Computed values

Q: What does r²SCAN+rVV10 give for monoclinic Sn₃AsTe₂ [C2/c]?
A: The normalized first moment of the occupied As 4p projected density of states about EF is -2.98 eV, the number of 5s electrons per tellurium atom in filled states is 1.8, the normalized first moment of the occupied Te 5s projected density of states about EF is -11.44 eV, the number of 5p electrons per tellurium atom in filled states is 4.2 and the normalized first moment of the occupied Te 5p projected density of states about EF is -3.03 eV.